Computed values

r2SCAN+D3(BJ) predicts that monoclinic LuSc$_{3}$C$_{2}$F$_{4}$ in Cm, no. 8 has a mean bond length at the Sc site for 6-fold coordination of 2.243 angstrom and a mean bond length at the Lu site for 6-fold coordination of 2.306 angstrom.

r2SCAN gives orthorhombic LaSc$_{4}$P$_{4}$As in Imm2, no. 44 a mean bond length at the Sc site for 6-fold coordination of 2.737 angstrom.

HSE06 gives monoclinic Y$_{2}$ScCu$_{3}$O$_{6}$ in C2/m, no. 12 a mean bond length at the Sc site for 6-fold coordination of 2.139 angstrom and a mean bond length at the Y site for 6-fold coordination of 2.271 angstrom.

r2SCAN+D3(BJ) gives monoclinic LuScCF$_{2}$ in C2/m, no. 12 a mean bond length at the Sc site for 6-fold coordination of 2.257 angstrom and a mean bond length at the Lu site for 6-fold coordination of 2.322 angstrom.

r2SCAN gives monoclinic ScAlNb$_{2}$O$_{8}$ in P2, no. 3 a mean bond length at the Sc site for 6-fold coordination of 2.096 angstrom and a mean bond length at the Al site for 6-fold coordination of 1.943 angstrom.

PBEsol gives monoclinic Sc$_{3}$Te$_{2}$S$_{2}$ in C2/m, no. 12 a mean bond length at the Sc site for 6-fold coordination of 2.717 angstrom.

r2SCAN predicts that monoclinic Sc$_{2}$GaZr$_{3}$N$_{6}$ in C2/m, no. 12 has a mean bond length at the Sc site for 6-fold coordination of 2.278 angstrom and a mean bond length at the Ga site for 6-fold coordination of 2.219 angstrom.

r2SCAN gives monoclinic YScSeS in Cm, no. 8 a mean bond length at the Sc site for 6-fold coordination of 2.735 angstrom and a mean bond length at the Y site for 6-fold coordination of 2.796 angstrom.

HSE06 predicts that monoclinic ScSbTi$_{4}$O$_{11}$ in Cm, no. 8 has a mean bond length at the Sc site for 6-fold coordination of 2.228 angstrom and a mean bond length at the Sb site for 6-fold coordination of 2.364 angstrom.

PBEsol predicts that monoclinic Sc$_{2}$InTe$_{2}$S$_{2}$ in C2/m, no. 12 has a mean bond length at the Sc site for 6-fold coordination of 2.728 angstrom and a mean bond length at the In site for 6-fold coordination of 3.049 angstrom.

PBEsol predicts that monoclinic Sc$_{2}$AlIn$_{3}$Se$_{6}$ in Cm, no. 8 has a mean bond length at the Sc site for 6-fold coordination of 2.692 angstrom and a mean bond length at the Al site for 6-fold coordination of 2.585 angstrom.